Li3NbO4 [Pmn21] was studied in DFT (PBEsol) (remark: without LO-TO splitting), where its highest optical phonon frequency at Γ equals 813 cm^-1.